First-principles data

| Crystal | Case | Method | Remark | Hopping barrier within the (0 0 1) plane [eV] |
|---|---|---|---|---|
| 4H-carborundum | interstitial gold (Au_i) diffusion, 1- charge state | RPA+ on r2SCAN's orbitals | this method missed its lab check | 1.56 |